DFT results

## near-interface O vacancy in HfO2/Ge(001), 0.2 Å into the amorphous HfO2 from interface 2, the lower (001) face of Ge against HfO2, at a site bonded to 2 Ge + 1 Hf, Fermi level at the VBM of Ge, against O2 molecules
HSE06 results
remark: one site in one model; includes a wider rearrangement of the stack; the carrier is trapped on other atoms nearby; not checked against measurements
formation energy (q = +1): 3.24 eV

## cubic OsAl [Pm-3m, No. 221], neutral V_Os defect, Δμ_i ≤ 0 and vacancy E_f ≥ 0 as the only bounds on the rich limits, no limits from other compounds
optB86b-vdW on r2SCAN geometries results
remark: not checked against measurements
Os-rich formation energy: 1.36 eV
Al-rich formation energy: 0.63 eV

## MeCp-precovered Ir(211) (1.6 ligands/nm²) with adsorbed CHOH, periodic surface cell of 1.82 square nanometres
RPBE//rev-vdW-DF2 results
remark: the same calculation in rev-vdW-DF2 missed its lab check on clean surfaces
ΔE_f (vs. CH4(g), H2O(g), H2(g)): 1.13 eV

## SiF adsorbed on Si-terminated tetragonal WSi2(112) precovered with 12.9 O per nm², 1.24 nm² cell
optB88-vdW//rev-vdW-DF2 results
remark: the same calculation in rev-vdW-DF2 missed its lab check on clean surfaces; the surface itself rearranges; the layer rearranges into a higher form than its reference, and a lower one may exist; may include a further rebuilding of the surface
ΔE_f (vs. HF(g), SiH4(g), H2(g)): -0.10 eV
ΔΔE_ads vs. clean surface (positive = weaker binding): 1.08 eV